Calculated properties

Al4In3As4Sb3 (#8), Al-site Ge (Ge_Al) (site 4 of 4), 1 of 12 replaced
functional: r²SCAN
remark: doubtful
substitution energy: 1.32 eV

Zn2RuSi (#194)
functional: r²SCAN
cell parameter a: 3.982 angstrom
c-axis lattice parameter: 8.501 angstrom
crystal density: 7.394 g/cm3
mean nearest-neighbor separation: 2.428 angstrom
shortest interatomic distance: 2.299 angstrom

KGeO6I (#149)
functional: r²SCAN
cell parameter a: 5.029 angstrom
c-axis lattice parameter: 6.045 angstrom

Al3GaIn4Sb8 (#160), neutral Ga antisite on the In site (Ga_In) (site 1 of 2), 32 atoms per supercell
functional: r²SCAN
mean outward relaxation of the nearest neighbours around the defect: -0.118 angstrom
maximum host-atom displacement Δr_max: 0.140 angstrom

Pd6MnSc (#123)
functional: PBEsol+DMFT
largest local d moment surviving at long times in the paramagnet: 4.127 μB
maximum instantaneous local moment of a d shell: 4.204 μB

InGaP2 (Cm), (010) surface, 4.0 Å film
functional: HISS
remark: doubtful: it includes the strain energy of another functional's geometry
specific surface energy: 0.64 J m-2

ZnCuAuHf(110) slab (#216), 4.5 Å thick film
functional: GGA-PBEsol
E_vac − EF: 4.51 eV

Sn2Pb2S3Te (#2)
functional: HISS
remark: doubtful
CBM effective mass: 0.13 m0

Ti4SnTe8 (R-3m)
functional: r²SCAN
cell parameter a: 7.692 angstrom
c-axis lattice parameter: 22.89 angstrom

InTi4GeC2 (#187), neutral Ti vacancy (V_Ti) (site 1 of 2), 32 atoms per supercell, pure elements as reference
functional: SCAN+rVV10
remark: doubtful: it includes the strain energy of another functional's geometry
energy of formation: 4.89 eV

TlHgRbCl6 (#149), neutral interstitial Tl (Tl_i), 27 atoms per supercell
functional: HSE
calculated largest Eg near the Fermi energy: 2.653 eV
calculated HOMO-LUMO energy gap ΔEHL: 0.000 eV

Ta4C5 (#87)
functional: PBEsol+SOC
DOS within ~0.4 eV of EF: 0.365 states/eV per atom

VMoWSe6 (#8)
functional: HSE06+D3(BJ)
maximum spin magnetic moment on a single atom: 1.230 μB

Ni12Pt2Si7 (#174), neutral Si vacancy (V_Si) (site 1 of 3), 42 atoms per supercell, pure elements as reference
functional: GGA-PBEsol
energy of formation: 3.20 eV

TaSeTe (#156), 2D sheet, 1 layer thick
functional: rVV10
ΔHf: -0.35 eV/atom

D022 MoNi3 (I4/mmm)
functional: GGA-PBEsol
DOS within ~0.4 eV of EF: 0.784 states/eV per atom